Computed values

- Fe2Co5Pd5 (space group C2/m): EAM (force field) volume 12.9 Å³/atom
- Ca2Ti3PbO10 (space group P-1): r2SCAN volume 13.2 Å³/atom
- Pd3Au3Ag (space group P63/m): PET-OMat-S (machine-learned potential) volume 16.8 Å³/atom
- Co5Ge3 (space group P63/mcm): r2SCAN volume 12.2 Å³/atom
- Zr8NO2 (space group P-3m1): r2SCAN volume 18.6 Å³/atom
- Co8Pt3 (space group C2/m): r2SCAN volume 12.2 Å³/atom
- MoCoGa (space group I4mm): r2SCAN volume 13.1 Å³/atom
- Sc5HfN6 (space group C2/m): PET-OMat-S (machine-learned potential) volume 11.5 Å³/atom